Crystal	System	Method	Remark	Energy of the transition state relative to the gas-phase reactant [eV]
the reaction CH3CH2OH* → CH3CHOH* + H* on Ru(0001) precovered with 9.8 O per nm²	1.02 nm² cell	optB88-vdW//rev-vdW-DF2	the same calculation in rev-vdW-DF2 missed its lab check on clean surfaces' barriers; the barrier may be too high, as the path starts above the reactants' lowest state; any barrier to entering the layer is left out	0.05